Computed values

r2SCAN gives NbVW6 in P4/mmm an intensity reflection coefficient at 450 nm of 53 %, an intensity reflection coefficient at 550 nm of 54 %, an intensity reflection coefficient at 633 nm of 58 % and an intensity reflection coefficient at 650 nm of 59 %.